First-principles data

When CsK5P2 [P3m1] is calculated with PBEsol, the K$_{0}$ is 15 GPa.
When ScHfIrCo [F-43m] is calculated with MACE-MPA-0 (machine-learned potential), the K$_{0}$ is 160 GPa.
When Ba$_{2}$Zr$_{2}$N$_{5}$ [P4/mmm] is calculated with MACE-MPA-0 (machine-learned potential), the K$_{0}$ is 97 GPa.
When ZrCoGa$_{2}$ [Cmcm] is calculated with HSE06, the K$_{0}$ is 151 GPa.
When Co$_{6}$PdFe [Pmm2] is calculated with PET-OMat-S (machine-learned potential), the K$_{0}$ is 157 GPa.
When MnFe4Ni15 [P4/mmm] is calculated with PET-OMat-S (machine-learned potential), the K$_{0}$ is 165 GPa.
When NbFeGa$_{5}$ [P4/mmm] is calculated with PET-OMat-S (machine-learned potential), the K$_{0}$ is 111 GPa.
We ran PBEsol on MgMoMn$_{2}$B$_{4}$ [Pmmm] and found that its K$_{0}$ is 197 GPa.